Computed values

LAK on r²SCAN geometries gives a Ga atom (bonded to 5 O; 3.51 Å from the defect) at interstitial H (charge -1; as a hydroxyl; nearest metals Ga at 2.4 Å, In at 2.5 Å, In at 2.8 Å, In at 3.2 Å and Zn at 3.3 Å) in a-InGaZnO4 (cooling rate 3 K/ps) (remark: such values missed their lab check; a learned potential made the glass; it may ionize in a larger cell; metals trap two of the electrons, and in HSE06 such forms are almost never as stable as charge +1; includes a lasting rearrangement of the glass) a ⁷¹Ga C_Q of -8.8 MHz.